gas-phase reaction Al(CH3CH(CH3)O)(CH3)2 + Si(OH)3(Si(OH)3) → Al(CH3CH(CH3)O)(Si(OH)3)(CH3) + Si(OH)3(CH3), second reactant: a molecular model of an oxygen vacancy, which is an Si-Si bond; surface modeled: silica
functional: r2SCAN-D4//ωB97X-D3(BJ)
remark: not checked against measurements; another of the model's groups binds in the highest saddle, which may lie too low; a lower saddle may exist
enthalpy of the singlet transition state for step 2 of 2 relative to the separated reactants at 298 K: -33.1 kJ mol⁻¹

vapor-phase ligand metathesis of RuOF₄ with SiH₂Cl₂ giving RuOClF₃ and SiH₂ClF
functional: r2SCAN-D4//ωB97X-D3(BJ)
remark: not checked against measurements; DFT didn't confirm the whole path; a lower saddle may exist
enthalpy of the singlet transition state for step 2 of 2 relative to the separated reactants at 298 K: 18.1 kJ mol⁻¹

the gas-phase abstraction Ir(acac)(CO)2 + O → Ir(CH3C(O)CHC(CH2)O)(CO)2 + OH, acac: acetylacetonate
functional: ωB97M-V//ωB97X-D3(BJ)
remark: this method missed its lab check on activation energies
enthalpy change from the isolated reactants to the transition state of step 1 of 2 on the S = 1 surface at 298 K: 20.7 kJ mol⁻¹

gas-phase ligand exchange Co(Me-amd)2 + SiH2Cl2 → Co(Me-amd)Cl + SiH2ClN(C(CH3)(NCH3))(CH3), Me-amd: N,N'-dimethylacetamidinate
functional: r2SCAN-D4//ωB97X-D3(BJ)
remark: not checked against measurements; DFT didn't confirm the whole path
H(TS) − H(separated reactants) at 298 K, quartet path, step 2 of 2: -34.5 kJ mol⁻¹

gas-phase ligand exchange Hf(N(CH3)2)3Cp + AlH3 → HfH(N(CH3)2)3 + AlH2Cp
functional: PBE0-D3(BJ)//ωB97X-D3(BJ)
remark: not checked against measurements
enthalpy of the singlet transition state for step 1 of 2 relative to the separated reactants at 298 K: -23.3 kJ mol⁻¹

oxidative addition RuCl₄(g) + N₂H₄(g) → Ru(NH₂)₂Cl₄(g)
functional: ωB97M-V//ωB97X-D3(BJ)
remark: this method missed its lab check on activation energies; a ground state's spin is unsure; spin-contaminated
enthalpy change from the isolated reactants to the transition state of step 2 of 2 on the S = 1 surface at 298 K: 59.3 kJ mol⁻¹

the gas-phase oxidative addition IrCl3 + SiH2Cl2 → IrH(SiHCl2)Cl3
functional: PBE0-D3(BJ)//ωB97X-D3(BJ)
remark: the same calculation in ωB97M-V missed its lab check on activation energies; strong spin-orbit coupling is left out
enthalpy change from the isolated reactants to the transition state of step 1 of 2 on the S = 1 surface at 298 K: -36.0 kJ mol⁻¹

gas-phase protolysis Ru(C2H5)Cp(CO)2 + CH3OH → Ru(CH3O)Cp(CO)2 + C2H6
functional: PW6B95-D3(BJ)//ωB97X-D3(BJ)
remark: the same calculation in ωB97M-V missed its lab check on activation energies; part of the path wasn't followed, so the barrier may be higher
enthalpy of the singlet transition state for step 2 of 2 relative to the separated reactants at 298 K: 64.5 kJ mol⁻¹

the gas-phase ligand exchange Ni(EtCp)2 + AlCl3 → Ni(EtCp)Cl + Al(EtCp)Cl2
functional: PBE0-D3(BJ)//ωB97X-D3(BJ)
remark: not checked against measurements
enthalpy change from the isolated reactants to the transition state of step 1 of 2 on the S = 1 surface at 298 K: -46.0 kJ mol⁻¹

gas-phase silyl group transfer between RhCl(PF₃)₂ and SiHCl₃ producing Rh(SiCl₃)(PF₃)₂ and HCl
functional: ωB97M-V//ωB97X-D3(BJ)
remark: not checked against measurements
enthalpy of the singlet transition state for step 1 of 2 relative to the separated reactants at 298 K: -58.4 kJ mol⁻¹

the gas-phase protolysis SiCl(NH2)3 + NH3 → Si(NH2)4 + HCl
functional: r2SCAN-D4//ωB97X-D3(BJ)
remark: the same calculation in ωB97M-V missed its lab check on activation energies
enthalpy of the singlet transition state for step 1 of 2 relative to the separated reactants at 298 K: 22.4 kJ mol⁻¹

vapor-phase ligand metathesis of NiCl₂ with SiH₂Cl₂ giving NiHCl and SiHCl₃
functional: PBE0-D3(BJ)//ωB97X-D3(BJ)
remark: not checked against measurements
enthalpy change from the isolated reactants to the transition state of step 2 of 2 on the S = 1 surface at 298 K: 30.7 kJ mol⁻¹

O-transfer channel of the gas-phase CuI + N₂O reaction leading to CuOI + N₂
functional: ωB97M-V//ωB97X-D3(BJ)
remark: this method missed its lab check on activation energies; a far lower saddle may exist
enthalpy change from the isolated reactants to the transition state of step 2 of 2 on the S = 1 surface at 298 K: 150.3 kJ mol⁻¹

ligand-exchange reaction (cod)Pt(CH₃)₂ + SiH₂Cl₂ → (cod)PtH(CH₃) + SiHCl₂CH₃ in the gas phase, cod: 1,5-cyclooctadiene
functional: ωB97M-V//ωB97X-D3(BJ)
remark: not checked against measurements; part of the path wasn't followed, so the barrier may be higher
enthalpy of the singlet transition state for step 2 of 2 relative to the separated reactants at 298 K: 45.4 kJ mol⁻¹

gas-phase ligand exchange NiCp(NO) + AlH3 → NiH(NO) + AlH2Cp
functional: PW6B95-D3(BJ)//ωB97X-D3(BJ)
remark: not checked against measurements; spin-contaminated
enthalpy of the singlet transition state for step 1 of 2 relative to the separated reactants at 298 K: -20.8 kJ mol⁻¹

vapor-phase ligand metathesis of Co(CH₂CHCH₂)(CO)₃ with AlI₃ giving CoI(CO)₃ and Al(CH₂CHCH₂)I₂
functional: PW6B95-D3(BJ)//ωB97X-D3(BJ)
remark: not checked against measurements
enthalpy of the singlet transition state for step 1 of 2 relative to the separated reactants at 298 K: 2.2 kJ mol⁻¹